Simulation summary

* Sc11Nb3O24 (P1, triclinic): r2SCAN meta-GGA 24 component of the elastic stiffness tensor in Voigt notation -12.9 GPa, 25 component of the elastic stiffness tensor in Voigt notation 21.8 GPa, 26 component of the elastic stiffness tensor in Voigt notation 10.4 GPa, 34 component of the elastic stiffness tensor in Voigt notation -3.4 GPa, 35 component of the elastic stiffness tensor in Voigt notation -23.5 GPa, 36 component of the elastic stiffness tensor in Voigt notation -20.0 GPa